Computed values

When monoclinic PdCuFe<sub>2</sub>Te<sub>8</sub> in C2/m is calculated with HSE (remark: doubtful: the run may have ended in a false, metastable or unconverged electronic or spin state), the net magnetic moment μ is 0.0 μB/atom.

We ran LDA (VWN) on hexagonal Ni<sub>7</sub>Hf in P-6m2 and found that its net magnetic moment μ is 0.1 μB/atom.